[r²SCAN+rVV10] GaInSe4Zn (space group I-4, tetragonal): lowest optical phonon frequency ω_opt(Γ) = 70 1/cm, maximum zone-center phonon frequency with LO-TO splitting = 279 1/cm
[r²SCAN] Cl3O6Sc (space group R32, rhombohedral): volume per atom = 22.1 Å^3/atom
[r²SCAN+rVV10] NaSmSe2 (space group R-3m): lightest principal electron mass = 0.44 m_e, m*e along the heaviest axis = 0.62 m_e, conduction-band density of states effective mass = 1.24 m_e, energy separation to the next conduction band at the CBM = 2.99 eV, smallest vertical gap to the next band up among states near the conduction band edge = 2.43 eV, minimum eigenvalue of the hole effective-mass tensor = 0.97 m_e
[r²SCAN] O6OsPbTl2 (space group R-3, rhombohedral): volume per atom = 15.4 Å^3/atom
[r²SCAN] BiNaO6Ti2 (space group Pc, monoclinic): volume per atom = 11.8 Å^3/atom
[HSE06] CsHgBrCl2 (space group P3221): calculated smallest valence-to-conduction band separation at the same k-point = 2.71 eV
[r²SCAN] SbP (space group R3m): volume-normalized absorption cross-section of a small spherical particle in water, averaged over λ = 700–1350 nm = 2.6 μm² per μm³, volume-normalized absorption cross-section of a small spherical particle in water, averaged over λ = 400–700 nm = 7.6 μm² per μm³
[r²SCAN] F6MgNi (space group R-3, rhombohedral): net spin moment = 0.00 Bohr magnetons per atom
[r²SCAN] Co2CsNbSe6 (space group C2, monoclinic): energy above the convex hull of competing phases = 27 meV per atom
[r²SCAN+rVV10] AsBa3K3P2 (space group Cmcm, orthorhombic): static relative permittivity = 20.8
[r²SCAN] Ba2BiO6Sc (space group Fm-3m, cubic): high-frequency dielectric constant = 4.64, lowest optical phonon frequency ω_opt(Γ) = 35 1/cm, maximum zone-center phonon frequency with LO-TO splitting = 713 1/cm, average frequency ω_avg of the polar lattice vibrations = 149 1/cm
[HSE06] NaSn2Br5 (space group P21/m): calculated VBM–CBM gap = 3.04 eV
[phonons at Γ and the response to a field (r²SCAN+rVV10)] Cl6CsNb (space group R-3, rhombohedral), temperature: 300, bands: hse06, carriers: holes, doping: 19: εs (AMSET input) = 7.3, effective polar phonon frequency in energy units = 22 meV
[r²SCAN+D4] CdCl2-type Br2Cd (space group R-3m, rhombohedral): conduction-band effective mass = 0.31 m_e
[r²SCAN] Au5Cd (space group P-62m, hexagonal): volume per atom = 17.9 Å^3/atom
[PBEsol] BaAl (space group Cmcm): volume per atom = 35.7 Å^3/atom